Calculated properties

| Crystal | System | Method | Remark | ν̃_harm [cm⁻¹] |
|---|---|---|---|---|
| Q³ α-cristobalite SiO$_2$(101) surface (4.9 SiOH nm⁻²) | gain peak (mostly the O-H stretch of OH bonded to Si) in the infrared difference spectrum (after less before, reacting groups only, field normal to the surface, 20 cm-1 line width) of the step O-HfCl3* + glycol → O-HfCl2(OCH2CH2OH)* + HCl (earlier: HfCl4 binds at O-H and loses Cl as HCl), simulation cell of 1.6 nm² | r2SCAN+rVV10 | such values missed their lab check in r2SCAN+rVV10; the product may have lower forms | 3809 |